Relaxed structures from a DFT study of Cr on Mg's site in MgZnO2 (Pmc21)

They can include metastable forms and reference structures, such as a clean host or a free molecule. Learned potentials proposed many of the starting structures, and made any amorphous part.

A periodic cell (CrMg39O80Zn40, charge +3, atomic moments summing to 0.9 μB), relaxed in r2SCAN:
160
Lattice="13.0582 0 0 6.5291 5.614 -10.3053 6.5291 11.228 5.1527" pbc="T T T"
Mg 9.805 4.631 -7.689
Mg 13.058 4.645 -7.714
Mg 16.31 4.631 -7.691
Zn 11.451 7.495 -7.698
Zn 14.668 7.492 -7.7
Mg 9.813 10.289 -7.701
Mg 13.058 10.283 -7.719
Mg 16.301 10.29 -7.703
Mg 19.586 10.303 -7.69
Mg 6.528 4.655 -7.603
Zn 8.177 7.488 -7.508
Zn 17.942 7.489 -7.508
O 17.949 9.371 -7.165
O 21.223 9.37 -7.164
O 6.529 6.538 -7.099
O 9.795 6.521 -7.132
O 13.059 6.515 -7.113
O 16.324 6.521 -7.134
O 11.431 9.368 -7.129
O 14.685 9.366 -7.13
O 13.058 12.156 -7.106
O 16.308 12.159 -7.106
O 19.587 12.165 -7.116
O 22.864 12.157 -7.105
Zn 11.441 3.743 -5.161
Zn 14.674 3.739 -5.157
Zn 14.843 14.882 -5.175
Zn 24.332 14.884 -5.176
Zn 4.883 3.719 -5.122
Zn 8.171 3.718 -5.121
Mg 6.528 6.552 -5.082
Mg 9.817 6.552 -5.128
Mg 13.058 6.562 -5.138
Mg 16.297 6.552 -5.129
Zn 11.433 9.35 -5.135
Zn 8.168 9.366 -5.131
Zn 14.677 9.351 -5.136
Zn 17.94 9.367 -5.132
Mg 9.796 12.168 -5.132
Mg 13.058 12.165 -5.137
Mg 16.32 12.169 -5.132
Mg 19.587 12.194 -5.145
Zn 17.982 14.962 -5.131
Zn 21.191 14.962 -5.134
O 6.528 4.669 -4.556
O 8.174 7.469 -4.593
O 11.432 7.466 -4.554
O 14.682 7.467 -4.555
O 17.939 7.469 -4.593
O 19.584 10.306 -4.58
O 17.947 13.09 -4.559
O 21.229 13.091 -4.56
O 9.807 4.673 -4.543
O 13.058 4.682 -4.53
O 16.307 4.674 -4.541
O 9.796 10.301 -4.547
O 13.056 10.307 -4.531
O 16.316 10.302 -4.546
O 11.441 13.095 -4.534
O 14.675 13.093 -4.532
O 16.318 15.925 -4.508
O 19.588 15.938 -4.528
O 22.856 15.926 -4.509
O 13.059 16.162 -4.544
Zn 4.915 1.858 -2.562
Zn 8.144 1.857 -2.558
Zn 11.29 1.937 -2.628
Zn 14.833 1.938 -2.627
Mg 6.527 4.639 -2.573
Mg 9.782 4.671 -2.572
Mg 13.057 4.672 -2.575
Mg 16.331 4.671 -2.57
Zn 8.164 7.482 -2.582
Zn 11.43 7.489 -2.562
Zn 14.679 7.489 -2.565
Zn 17.943 7.483 -2.581
Mg 9.796 10.257 -2.571
Mg 13.058 10.262 -2.558
Mg 16.319 10.258 -2.57
Mg 19.587 10.258 -2.604
Zn 17.959 13.076 -2.576
Zn 21.221 13.077 -2.577
Zn 11.428 13.073 -2.531
Zn 14.687 13.072 -2.529
O 4.886 3.738 -1.981
O 8.169 3.738 -1.982
O 6.525 6.521 -2.006
O 9.792 6.527 -1.966
O 16.317 6.527 -1.965
O 8.154 9.36 -1.995
O 11.425 9.361 -1.973
O 14.691 9.361 -1.973
O 17.962 9.36 -1.995
O 9.789 12.133 -1.97
O 16.328 12.135 -1.97
O 19.589 12.125 -1.989
O 11.426 14.973 -1.982
O 14.688 14.973 -1.981
O 17.963 14.957 -1.977
O 21.211 14.957 -1.975
O 11.432 3.738 -1.949
O 14.682 3.737 -1.948
O 13.056 6.518 -1.944
O 13.057 12.136 -1.945
Mg 3.311 0.914 0.016
Mg 9.749 0.915 0.014
Cr 13.059 0.943 0.026
Mg 6.529 0.968 0.033
Zn 4.915 3.75 0.006
Zn 8.144 3.751 0.003
Zn 11.422 3.884 -0.002
Zn 14.694 3.885 -0.002
Mg 6.529 6.578 -0.025
Mg 9.782 6.59 0.006
Mg 13.058 6.61 0.025
Mg 16.335 6.589 0.007
Zn 8.163 9.364 -0.013
Zn 11.432 9.355 0.012
Zn 14.695 9.355 0.012
Zn 17.964 9.362 -0.012
Mg 9.794 12.162 -0.01
Mg 13.06 12.162 0.027
Mg 16.327 12.163 -0.009
Mg 19.59 12.165 -0.039
O 1.453 1.732 0.522
O 11.607 1.736 0.516
O 4.877 1.87 0.61
O 8.182 1.87 0.608
O 3.264 4.685 0.621
O 6.529 4.709 0.607
O 9.794 4.686 0.619
O 13.058 4.695 0.632
O 8.149 7.487 0.593
O 11.414 7.471 0.611
O 14.703 7.471 0.612
O 17.968 7.485 0.594
O 9.787 10.305 0.61
O 13.062 10.295 0.631
O 16.338 10.305 0.609
O 19.59 10.329 0.642
O 11.415 13.068 0.61
O 14.706 13.067 0.612
O 17.978 13.068 0.613
O 21.202 13.066 0.614
Zn 4.903 7.468 2.571
Zn 8.152 7.47 2.569
Zn 11.417 7.494 2.598
Zn 14.698 7.493 2.598
Mg 6.53 10.206 2.575
Mg 9.802 10.26 2.566
Mg 13.059 10.262 2.599
Mg 16.317 10.26 2.564
O 8.159 9.38 3.201
O 11.417 9.377 3.195
O 14.701 9.377 3.193
O 17.959 9.379 3.2
O 9.776 12.131 3.218
O 13.058 12.138 3.213
O 16.345 12.132 3.217
O 19.589 12.142 3.45

A periodic cell (CrMg15O32Zn16, charge +3, net moment 1 μB), relaxed in HSE06:
64
Lattice="-6.5291 5.614 5.1527 -6.5291 5.614 -5.1527 -6.5291 -5.614 5.1527" pbc="T T T"
Mg -9.785 4.672 -2.568
Mg -6.526 4.672 -2.501
O -8.153 3.761 -2.008
O -4.899 3.761 -2.008
O -9.781 6.548 -1.988
Zn -11.261 9.277 -0.053
Mg -9.742 0.912 -0.025
Mg -3.31 0.912 -0.025
Mg -6.526 0.977 0.01
Zn -8.148 3.743 -0.015
Zn -4.904 3.742 -0.016
Zn -11.44 3.868 -0.037
Mg -9.796 6.549 0.001
Mg -13.055 6.588 -0.001
O -11.618 1.716 0.482
O -8.182 1.875 0.588
O -4.87 1.875 0.588
O -13.055 4.694 0.617
O -9.802 4.666 0.586
O -6.526 4.708 0.624
O -11.422 7.482 0.599
O -13.054 10.568 0.565
Mg -9.797 -0.942 2.585
Mg -6.526 -0.936 2.553
Zn -8.146 1.863 2.566
Zn -4.906 1.863 2.566
Mg -6.526 4.581 2.569
Mg -13.055 4.678 2.596
Mg -9.79 4.655 2.555
Zn -14.664 7.485 2.593
Zn -11.447 7.485 2.593
Zn -14.689 1.877 2.74
Zn -11.422 1.878 2.738
O -14.691 3.748 3.146
O -11.42 3.748 3.146
O -8.15 -1.865 3.174
O -4.902 -1.865 3.175
O -13.055 0.932 3.179
O -9.8 0.934 3.165
O -6.526 0.922 3.182
O -8.161 3.757 3.177
O -4.891 3.757 3.177
O -16.326 6.526 3.175
O -13.055 6.538 3.191
O -9.784 6.526 3.175
Cr -6.526 -4.676 5.136
Zn -8.141 -1.746 5.115
Zn -8.32 3.663 5.1
Zn -14.66 3.761 5.145
Zn -11.45 3.761 5.145
Mg -13.055 0.946 5.162
Mg -9.785 0.935 5.154
O -7.963 -3.897 5.632
O -9.779 -0.948 5.738
O -14.683 1.858 5.741
O -11.428 1.858 5.741
O -13.055 4.706 5.743
O -8.159 1.869 5.752
O -16.307 4.693 5.767
O -9.803 4.693 5.767
Mg -9.791 -0.959 7.707
Zn -14.837 1.954 7.665
Zn -11.275 1.952 7.666
O -13.054 0.909 8.583

A periodic cell (CrMg15O32Zn16, charge +2, net moment 2 μB), relaxed in HSE06:
64
Lattice="-6.5291 5.614 5.1527 -6.5291 5.614 -5.1527 -6.5291 -5.614 5.1527" pbc="T T T"
Mg -9.791 4.664 -2.57
Mg -6.526 4.663 -2.541
O -8.153 3.76 -2.004
O -4.899 3.76 -2.004
O -9.784 6.543 -1.984
Cr -13.055 0.943 -0.001
Mg -9.766 0.931 -0.014
Mg -3.286 0.931 -0.014
Mg -6.526 0.973 0.007
Zn -8.152 3.75 -0.011
Zn -4.9 3.75 -0.011
Zn -11.44 3.817 -0.025
Mg -13.055 6.581 0
Mg -9.797 6.562 0.002
Zn -11.333 9.325 -0.032
O -11.571 1.776 0.528
O -13.055 10.479 0.548
O -8.18 1.875 0.588
O -4.873 1.876 0.588
O -13.055 4.695 0.615
O -9.807 4.674 0.59
O -6.526 4.711 0.618
O -11.426 7.494 0.593
Mg -9.79 -0.949 2.583
Mg -6.526 -0.941 2.557
Zn -8.15 1.869 2.572
Zn -4.902 1.869 2.572
Mg -6.526 4.62 2.574
Mg -13.055 4.67 2.594
Mg -9.793 4.656 2.564
Zn -14.676 7.483 2.587
Zn -11.435 7.483 2.587
Zn -14.689 1.869 2.663
Zn -11.421 1.869 2.663
O -8.149 -1.868 3.169
O -4.903 -1.869 3.169
O -13.055 0.921 3.165
O -9.797 0.929 3.169
O -6.526 0.922 3.179
O -14.69 3.74 3.151
O -11.421 3.74 3.151
O -8.158 3.76 3.171
O -4.894 3.76 3.171
O -16.325 6.529 3.178
O -13.055 6.538 3.186
O -9.785 6.529 3.179
Zn -8.141 -1.797 5.127
Mg -13.055 0.951 5.142
Zn -8.248 3.711 5.121
Zn -14.673 3.751 5.15
Zn -11.438 3.75 5.15
Mg -9.785 0.948 5.155
O -8.01 -3.838 5.681
O -9.775 -0.94 5.742
O -8.155 1.881 5.745
O -13.055 4.702 5.742
O -14.68 1.854 5.751
O -11.431 1.854 5.751
O -16.312 4.697 5.762
O -9.798 4.697 5.761
Mg -9.788 -0.958 7.716
Zn -14.763 1.909 7.701
Zn -11.349 1.908 7.702
O -13.055 0.915 8.518

A periodic cell (CrMg15O32Zn16, charge +1, net moment 3 μB), relaxed in HSE06 with forces of up to 0.12 eV/Å left:
64
Lattice="-6.5291 5.614 5.1527 -6.5291 5.614 -5.1527 -6.5291 -5.614 5.1527" pbc="T T T"
Mg -6.52 4.619 -2.566
Mg -9.786 4.66 -2.576
O -8.158 3.748 -1.989
O -4.886 3.746 -1.984
O -9.779 6.54 -1.985
Mg -9.795 0.949 -0.007
Mg -6.53 0.97 0.001
Mg -3.27 0.962 -0.008
Zn -8.155 3.748 0.001
Zn -11.441 3.786 -0.019
Zn -4.897 3.753 0.004
Mg -13.053 6.582 0.003
Mg -9.779 6.557 0
Zn -11.359 9.314 -0.026
Cr -13.075 0.924 0.058
O -11.515 1.847 0.556
O -8.178 1.867 0.588
O -4.886 1.872 0.588
O -13.053 4.709 0.612
O -9.8 4.68 0.597
O -6.528 4.716 0.614
O -11.407 7.463 0.592
O -13.021 10.28 0.574
Mg -9.793 -0.949 2.576
Mg -6.523 -0.938 2.562
Zn -14.699 1.889 2.601
Zn -11.42 1.881 2.608
Zn -8.156 1.868 2.574
Zn -4.897 1.866 2.573
Mg -6.523 4.645 2.585
Mg -13.054 4.672 2.587
Mg -9.791 4.661 2.572
Zn -14.692 7.477 2.582
Zn -11.42 7.477 2.581
O -13.061 0.905 3.115
O -8.152 -1.854 3.152
O -4.899 -1.861 3.158
O -9.804 0.929 3.17
O -6.526 0.926 3.181
O -11.422 3.749 3.163
O -14.687 3.753 3.163
O -8.158 3.755 3.162
O -4.887 3.753 3.156
O -16.338 6.536 3.181
O -13.056 6.542 3.181
O -9.776 6.533 3.18
Zn -8.151 -1.795 5.126
Mg -13.056 0.953 5.111
Zn -8.19 3.716 5.134
Mg -9.8 0.96 5.155
Zn -14.676 3.752 5.158
Zn -11.422 3.757 5.159
O -8.097 -3.716 5.697
O -14.67 1.857 5.748
O -11.444 1.863 5.75
O -8.165 1.862 5.744
O -13.05 4.707 5.745
O -9.791 -0.913 5.751
O -16.316 4.7 5.756
O -9.775 4.708 5.754
Mg -9.788 -0.949 7.724
Zn -14.708 1.892 7.725
Zn -11.414 1.884 7.728
O -13.067 0.913 8.48

A periodic cell (CrMg15O32Zn16, net moment 4 μB), relaxed in HSE06:
64
Lattice="-6.5291 5.614 5.1527 -6.5291 5.614 -5.1527 -6.5291 -5.614 5.1527" pbc="T T T"
Mg -6.526 4.632 -2.563
Mg -9.79 4.661 -2.574
O -8.165 3.748 -1.979
O -4.885 3.748 -1.98
O -9.792 6.532 -1.971
Mg -9.766 0.954 -0.007
Mg -6.525 0.957 -0.004
Mg -3.287 0.953 -0.008
Zn -8.16 3.743 0.008
Zn -4.893 3.743 0.008
Zn -11.416 3.772 -0.006
Mg -13.054 6.577 0.005
Mg -9.783 6.573 0
Zn -11.408 9.343 -0.006
O -11.338 1.912 0.603
O -8.144 1.863 0.593
O -4.907 1.864 0.593
O -13.055 4.702 0.6
O -9.778 4.71 0.604
O -6.526 4.709 0.596
O -11.413 7.463 0.592
O -13.055 10.215 0.624
Mg -9.791 -0.952 2.577
Mg -6.526 -0.948 2.574
Zn -14.705 1.885 2.584
Zn -11.406 1.884 2.583
Zn -8.157 1.867 2.578
Zn -4.896 1.866 2.578
Mg -13.055 4.661 2.573
Mg -9.791 4.659 2.572
Mg -6.526 4.65 2.569
Zn -14.688 7.483 2.575
Zn -11.423 7.483 2.575
O -13.055 0.915 3.133
O -8.157 -1.856 3.159
O -4.896 -1.857 3.159
O -9.79 0.918 3.183
O -6.527 0.92 3.185
O -14.687 3.763 3.172
O -11.423 3.762 3.173
O -8.159 3.753 3.159
O -4.893 3.753 3.159
O -16.323 6.531 3.174
O -13.056 6.533 3.176
O -9.787 6.532 3.173
Cr -6.528 -4.647 5.142
Zn -8.166 -1.841 5.146
Mg -13.056 0.959 5.122
Zn -8.173 3.729 5.148
Mg -9.798 0.96 5.154
Zn -14.684 3.751 5.159
Zn -11.425 3.751 5.159
O -8.167 1.849 5.745
O -14.678 1.864 5.736
O -11.434 1.864 5.736
O -8.244 -3.701 5.756
O -9.804 -0.903 5.755
O -16.32 4.698 5.755
O -13.055 4.702 5.755
O -9.789 4.698 5.757
Mg -9.791 -0.955 7.723
Zn -14.699 1.882 7.722
Zn -11.411 1.881 7.723
O -13.055 0.923 8.325

A periodic cell (CrMg15O32Zn16, charge +4), relaxed in HSE06 with forces of up to 0.24 eV/Å left:
64
Lattice="-6.5291 5.614 5.1527 -6.5291 5.614 -5.1527 -6.5291 -5.614 5.1527" pbc="T T T"
Mg -9.776 4.682 -2.57
Mg -6.526 4.663 -2.435
O -8.159 3.755 -2.013
O -4.893 3.755 -2.014
O -9.78 6.548 -1.985
Zn -11.44 3.947 -0.063
Zn -11.175 9.22 -0.076
Mg -9.714 0.905 -0.028
Mg -3.337 0.905 -0.028
Mg -6.526 0.986 0.012
Zn -8.155 3.734 -0.023
Zn -4.897 3.734 -0.023
Mg -9.791 6.533 0
Mg -13.055 6.603 0.001
O -11.693 1.699 0.466
O -13.056 10.616 0.543
O -8.181 1.878 0.593
O -4.871 1.878 0.593
O -13.055 4.705 0.619
O -9.796 4.662 0.588
O -6.526 4.698 0.605
O -11.411 7.465 0.605
Mg -6.526 -0.93 2.547
Mg -6.525 4.5 2.531
Mg -9.806 -0.931 2.583
Zn -8.146 1.848 2.564
Zn -4.906 1.848 2.564
Mg -13.055 4.685 2.597
Mg -9.789 4.655 2.551
Zn -14.654 7.48 2.595
Zn -11.457 7.48 2.595
Zn -14.689 1.887 2.825
Zn -11.421 1.887 2.824
O -14.691 3.759 3.147
O -11.42 3.759 3.147
O -8.152 -1.86 3.167
O -4.9 -1.86 3.168
O -13.055 0.93 3.191
O -9.802 0.935 3.169
O -6.526 0.921 3.188
O -8.165 3.749 3.18
O -4.886 3.748 3.18
O -16.326 6.524 3.184
O -13.055 6.539 3.198
O -9.784 6.524 3.184
Cr -6.524 -4.701 5.117
Zn -8.142 -1.668 5.09
Zn -8.405 3.607 5.077
Zn -14.646 3.781 5.143
Zn -11.465 3.78 5.143
Mg -13.055 0.943 5.183
Mg -9.791 0.921 5.154
O -7.886 -3.915 5.614
O -9.785 -0.952 5.739
O -14.687 1.868 5.724
O -11.425 1.868 5.726
O -13.055 4.72 5.746
O -8.171 1.851 5.758
O -16.303 4.7 5.77
O -9.808 4.7 5.769
Zn -14.924 1.998 7.623
Zn -11.191 1.995 7.625
Mg -9.792 -0.958 7.703
O -13.05 0.86 8.637

A periodic cell (CrMg15O32Zn16, charge +4), relaxed in DD-RSH-CAM with forces of up to 0.50 eV/Å left:
64
Lattice="-6.5291 5.614 5.1527 -6.5291 5.614 -5.1527 -6.5291 -5.614 5.1527" pbc="T T T"
O -6.526 5.029 -4.599
Mg -9.768 4.695 -2.58
Mg -6.526 4.676 -2.408
O -8.159 3.762 -2.011
O -4.893 3.762 -2.011
O -9.774 6.544 -1.969
Zn -11.444 3.959 -0.076
Zn -11.172 9.219 -0.088
Mg -9.701 0.887 -0.049
Mg -3.35 0.887 -0.05
Mg -6.526 0.98 0.004
Zn -8.166 3.725 -0.017
Zn -4.886 3.726 -0.017
Mg -9.79 6.525 0.007
O -11.711 1.679 0.454
O -8.182 1.862 0.586
O -4.87 1.863 0.585
O -13.055 4.722 0.607
O -9.8 4.663 0.588
O -6.526 4.684 0.61
O -11.407 7.462 0.597
Mg -6.526 -0.915 2.54
Mg -6.526 4.482 2.53
Mg -9.798 4.657 2.542
Mg -9.814 -0.918 2.573
Zn -8.159 1.838 2.56
Zn -4.893 1.837 2.559
Mg -13.055 4.692 2.583
Zn -14.647 7.485 2.589
Zn -11.464 7.485 2.589
Zn -14.68 1.886 2.859
Zn -11.431 1.886 2.857
O -8.158 -1.84 3.154
O -4.895 -1.841 3.155
O -13.055 0.927 3.242
O -9.807 0.931 3.184
O -6.526 0.929 3.186
O -8.175 3.745 3.166
O -4.877 3.744 3.166
O -14.685 3.765 3.152
O -11.425 3.765 3.152
O -16.319 6.524 3.173
O -13.055 6.539 3.196
O -9.792 6.524 3.173
Cr -6.526 -4.699 5.129
Zn -8.138 -1.655 5.076
Mg -6.526 0.999 5.146
Zn -8.409 3.606 5.065
Zn -14.64 3.786 5.149
Zn -11.47 3.785 5.149
Mg -13.055 0.934 5.22
Mg -9.791 0.912 5.159
O -7.87 -3.933 5.603
O -9.782 -0.951 5.74
O -8.174 1.849 5.75
O -14.693 1.868 5.725
O -11.418 1.868 5.727
O -13.055 4.725 5.749
O -16.303 4.697 5.764
O -9.808 4.697 5.764
Zn -14.933 2.01 7.628
Zn -11.181 2.007 7.631
Mg -9.783 -0.957 7.695
O -13.051 0.83 8.671

A periodic cell (CrMg15O32Zn16, charge +3, net moment 1 μB), relaxed in DD-RSH-CAM with forces of up to 0.27 eV/Å left:
64
Lattice="-6.5291 5.614 5.1527 -6.5291 5.614 -5.1527 -6.5291 -5.614 5.1527" pbc="T T T"
Mg -9.779 4.679 -2.573
Mg -6.526 4.684 -2.482
O -8.15 3.768 -2.009
O -4.902 3.768 -2.009
O -9.777 6.544 -1.98
Zn -11.255 9.277 -0.058
Mg -9.733 0.896 -0.035
Mg -3.319 0.896 -0.035
Mg -6.526 0.97 0.004
Zn -8.154 3.739 -0.012
Zn -4.898 3.74 -0.012
Zn -11.441 3.885 -0.046
Mg -9.795 6.545 0.002
O -11.632 1.706 0.473
O -8.183 1.864 0.581
O -4.869 1.864 0.581
O -13.055 4.706 0.613
O -9.803 4.671 0.591
O -6.526 4.701 0.63
O -11.42 7.479 0.591
O -13.055 10.586 0.577
Mg -9.803 -0.934 2.58
Mg -6.526 -0.927 2.551
Zn -8.153 1.856 2.563
Zn -4.899 1.855 2.563
Mg -6.526 4.561 2.567
Mg -13.055 4.683 2.588
Mg -9.794 4.661 2.554
Zn -14.66 7.488 2.588
Zn -11.451 7.488 2.588
Zn -14.684 1.877 2.757
Zn -11.426 1.878 2.755
O -14.688 3.754 3.146
O -11.422 3.754 3.146
O -8.154 -1.853 3.165
O -4.898 -1.853 3.165
O -13.055 0.933 3.202
O -9.804 0.93 3.173
O -6.526 0.924 3.181
O -8.166 3.755 3.17
O -4.886 3.755 3.169
O -16.32 6.528 3.175
O -13.055 6.536 3.191
O -9.79 6.528 3.175
Cr -6.526 -4.681 5.137
Zn -8.14 -1.73 5.106
Mg -6.526 0.978 5.146
Zn -8.325 3.663 5.095
Zn -14.656 3.761 5.148
Zn -11.455 3.761 5.148
Mg -13.055 0.937 5.176
Mg -9.787 0.932 5.155
O -7.949 -3.907 5.624
O -9.778 -0.943 5.743
O -14.683 1.854 5.742
O -11.428 1.854 5.743
O -8.161 1.865 5.744
O -13.055 4.71 5.748
O -16.304 4.692 5.766
O -9.806 4.692 5.765
Mg -9.787 -0.953 7.707
Zn -14.842 1.957 7.669
Zn -11.27 1.956 7.67
O -13.054 0.889 8.602

A periodic cell (CrMg15O32Zn16, charge +2, net moment 2 μB), relaxed in DD-RSH-CAM:
64
Lattice="-6.5291 5.614 5.1527 -6.5291 5.614 -5.1527 -6.5291 -5.614 5.1527" pbc="T T T"
Mg -9.787 4.671 -2.574
Mg -6.526 4.674 -2.531
O -8.15 3.766 -2.007
O -4.902 3.766 -2.007
O -9.781 6.542 -1.979
Mg -9.763 0.92 -0.019
Mg -3.289 0.92 -0.018
Mg -6.526 0.965 0.004
Zn -8.155 3.747 -0.009
Zn -4.897 3.747 -0.009
Zn -11.44 3.822 -0.028
Mg -9.796 6.557 0.002
Zn -11.332 9.325 -0.033
O -11.582 1.766 0.522
O -8.181 1.866 0.582
O -4.872 1.866 0.582
O -13.055 4.7 0.612
O -9.806 4.677 0.594
O -6.526 4.707 0.622
O -11.425 7.489 0.587
O -13.055 10.49 0.555
Mg -9.794 -0.943 2.579
Mg -6.526 -0.934 2.557
Zn -8.153 1.866 2.571
Zn -4.899 1.866 2.571
Mg -6.526 4.615 2.572
Mg -13.055 4.675 2.588
Mg -9.794 4.663 2.564
Zn -14.674 7.486 2.585
Zn -11.437 7.486 2.585
Zn -14.686 1.87 2.67
Zn -11.424 1.87 2.67
O -14.689 3.747 3.148
O -11.422 3.746 3.148
O -8.152 -1.86 3.164
O -4.9 -1.86 3.164
O -13.055 0.923 3.178
O -9.8 0.928 3.173
O -6.526 0.923 3.181
O -8.159 3.763 3.166
O -4.892 3.763 3.166
O -16.323 6.53 3.181
O -13.055 6.536 3.188
O -9.787 6.53 3.181
Cr -6.526 -4.678 5.149
Zn -8.141 -1.792 5.124
Mg -6.526 0.966 5.149
Zn -8.249 3.711 5.12
Mg -13.055 0.944 5.151
Mg -9.786 0.943 5.155
Zn -14.67 3.75 5.151
Zn -11.44 3.75 5.151
O -7.999 -3.848 5.674
O -9.775 -0.937 5.747
O -14.68 1.849 5.75
O -8.156 1.875 5.74
O -13.055 4.704 5.748
O -11.43 1.849 5.75
O -16.311 4.697 5.762
O -9.799 4.697 5.762
Mg -9.787 -0.951 7.716
Zn -14.765 1.911 7.704
Zn -11.346 1.91 7.705
O -13.055 0.907 8.529

A periodic cell (CrMg15O32Zn16, charge +1, net moment 3 μB), relaxed in DD-RSH-CAM:
64
Lattice="-6.5291 5.614 5.1527 -6.5291 5.614 -5.1527 -6.5291 -5.614 5.1527" pbc="T T T"
Mg -6.521 4.629 -2.556
Mg -9.784 4.668 -2.577
O -8.158 3.753 -1.991
O -4.888 3.752 -1.987
O -9.781 6.54 -1.979
Mg -9.786 0.942 -0.009
Mg -6.529 0.962 0
Mg -3.276 0.951 -0.01
Zn -8.157 3.747 0.003
Zn -11.435 3.786 -0.019
Zn -4.895 3.751 0.006
Mg -13.053 6.572 0.002
Mg -9.783 6.552 0
Zn -11.367 9.317 -0.022
Cr -13.072 0.922 0.053
O -11.51 1.84 0.547
O -8.175 1.861 0.584
O -4.887 1.865 0.585
O -13.053 4.704 0.611
O -9.798 4.683 0.603
O -6.528 4.715 0.615
O -11.411 7.46 0.587
O -13.028 10.284 0.59
Mg -9.796 -0.943 2.575
Mg -6.524 -0.933 2.563
Zn -14.701 1.89 2.604
Zn -11.417 1.883 2.607
Zn -8.155 1.869 2.575
Zn -4.898 1.868 2.574
Mg -13.054 4.676 2.583
Mg -9.79 4.668 2.573
Mg -6.524 4.654 2.582
Zn -14.689 7.478 2.581
Zn -11.422 7.479 2.58
O -8.154 -1.848 3.149
O -13.06 0.91 3.122
O -4.897 -1.853 3.153
O -9.802 0.929 3.175
O -6.526 0.925 3.184
O -14.688 3.76 3.159
O -11.421 3.755 3.158
O -8.156 3.761 3.159
O -4.89 3.76 3.155
O -16.335 6.537 3.184
O -13.055 6.539 3.184
O -9.778 6.535 3.183
Zn -8.153 -1.803 5.127
Mg -13.056 0.949 5.116
Zn -8.189 3.712 5.136
Mg -9.798 0.951 5.154
Zn -14.676 3.753 5.157
Zn -11.424 3.756 5.157
O -8.098 -3.733 5.693
O -14.673 1.853 5.741
O -11.44 1.857 5.742
O -8.164 1.853 5.739
O -9.789 -0.915 5.756
O -16.318 4.7 5.758
O -13.051 4.707 5.751
O -9.777 4.705 5.756
Mg -9.789 -0.942 7.725
Zn -14.711 1.893 7.722
Zn -11.408 1.888 7.725
O -13.063 0.922 8.477

A periodic cell (CrMg15O32Zn16, net moment 4 μB), relaxed in DD-RSH-CAM with forces of up to 0.13 eV/Å left:
64
Lattice="-6.5291 5.614 5.1527 -6.5291 5.614 -5.1527 -6.5291 -5.614 5.1527" pbc="T T T"
Mg -6.526 4.637 -2.558
Mg -9.791 4.67 -2.574
O -8.168 3.751 -1.986
O -4.883 3.751 -1.987
O -9.795 6.533 -1.965
Mg -9.751 0.95 -0.002
Mg -6.525 0.947 -0.003
Mg -3.301 0.949 -0.004
Zn -8.159 3.746 0.004
Zn -4.894 3.746 0.004
Zn -11.406 3.773 -0.005
Mg -13.054 6.559 0.008
Mg -9.784 6.563 0.001
Zn -11.411 9.333 -0.003
O -11.317 1.912 0.603
O -8.135 1.865 0.591
O -4.915 1.865 0.591
O -13.055 4.69 0.606
O -9.774 4.71 0.612
O -6.526 4.708 0.594
O -11.414 7.452 0.589
O -13.055 10.199 0.638
Mg -9.79 -0.942 2.577
Mg -6.526 -0.941 2.576
Zn -14.71 1.887 2.585
Zn -11.4 1.887 2.584
Zn -8.154 1.866 2.579
Zn -4.898 1.865 2.58
Mg -13.055 4.668 2.576
Mg -9.788 4.67 2.575
Mg -6.527 4.658 2.561
Zn -14.689 7.48 2.576
Zn -11.423 7.48 2.576
O -13.055 0.919 3.134
O -8.157 -1.853 3.155
O -4.895 -1.854 3.155
O -9.786 0.92 3.19
O -6.527 0.919 3.193
O -14.69 3.771 3.167
O -11.42 3.77 3.168
O -8.157 3.759 3.157
O -4.895 3.759 3.156
O -16.325 6.534 3.183
O -13.056 6.533 3.182
O -9.784 6.536 3.181
Cr -6.527 -4.646 5.138
Zn -8.175 -1.841 5.148
Mg -13.056 0.954 5.122
Mg -9.798 0.95 5.155
Zn -8.171 3.719 5.15
Zn -14.686 3.756 5.157
Zn -11.424 3.756 5.158
O -8.166 1.837 5.741
O -14.681 1.864 5.722
O -11.431 1.864 5.722
O -8.265 -3.702 5.756
O -9.808 -0.904 5.763
O -16.325 4.697 5.759
O -13.055 4.7 5.762
O -9.784 4.698 5.761
Mg -9.794 -0.944 7.726
Zn -14.7 1.882 7.712
Zn -11.41 1.881 7.712
O -13.056 0.925 8.307
